{"formula": "CsNaS", "sg": "P4/nmm", "xc": "r2SCAN and r2SCAN+rVV10", "electronic part of the relative permittivity (εel)": 3.60, "vibrational part of the static dielectric constant": 4.52, "refractive index": 1.90, "optical anisotropy Δn": 0.005, "R (below Eg)": 0.096, "electronic polarisability [Å³ per formula unit]": 9.81}
{"formula": "chalcopyrite BeSiP2", "xc": "r2SCAN", "wavenumber ν̃ of the most intense IR line [cm⁻¹]": 581, "IIR of the strongest band [km/mol]": 614, "combined IR intensity of all vibrational modes [km/mol]": 1283, "highest infrared-active longitudinal optical mode frequency [cm⁻¹]": 617}
{"formula": "hexagonal BN (boron nitride)", "sg": "P-6m2", "case": "negative charge carriers (e⁻)", "xc": "r2SCAN with spin–orbit coupling", "Seebeck coefficient α for a doping density of 1e+18/cm³ at 300 K [μV K⁻¹]": -660, "Seebeck coefficient α for a doping density of 1e+19/cm³ at 300 K [μV K⁻¹]": -462, "Seebeck coefficient α for a doping density of 1e+20/cm³ at 300 K [μV K⁻¹]": -266, "Seebeck coefficient α for a doping density of 1e+21/cm³ at 300 K [μV K⁻¹]": -97}
{"formula": "rhombohedral cesium germanium bromide", "sg": "R3m", "xc": "r2SCAN+rVV10", "mean atomic volume [A^3/atom]": 34.8}